First-principles data

ωB97M-V//ωB97X-D3(BJ) predicts that gas-phase negative ion formation via e⁻ + TaCl2Br → TaClBr⁻ + Cl (remark: not checked against measurements; a ground state's spin is unsure) has a thermochemical threshold energy at 0 K of 3.07 eV.

PBEsol predicts that a single Rh adatom at a B-type step on Rh(111) with 50% Bi in the edge row, at every other site (remark: the same calculation in r2SCAN+rVV10 missed its lab check on barriers; the added element's arrangement is assumed) has a hopping barrier on the upper terrace of 0.194 eV.

r2SCAN gives a Ga atom (bonded to 4 O and 1 H; to 4 O without the defect; 2.03 Å from the defect) at interstitial H (charge -1; as H on metal; nearest metals Ga at 1.6 Å, Ga at 2.0 Å, In at 2.6 Å, Zn at 3.5 Å and Zn at 3.5 Å) in InGaZnO4 quenched into the amorphous state at 270 K ps⁻¹ (remark: not checked against measurements; a learned potential made the glass; usually not the lowest form at this charge; without the cell's charged background, about 0.2 eV higher per unit of positive charge; with the core hole its sign may differ) an initial-state Ga 1s binding-energy shift (relative to its element's mean in the defect-free film) of 0.12 eV and an initial-state Ga 1s binding-energy shift (relative to the same atom without the defect) of -0.03 eV.

rev-vdW-DF2 predicts that a bilayer of PtSSe (S-Pt-Se from the bottom) on H-MoTe2 in AbA AbC stacking (site order bottom to top, uppercase = anion, coherently strained layers) (remark: not checked against measurements) has an electrostatic potential step (vacuum above minus below) of 493.7 mV.